- open-framework Si (Si24) [Cmcm]: revPBE (remark: doubtful: it includes the strain energy of another functional's geometry) energy with respect to the hexagonal diamond structure 72.91 meV/atom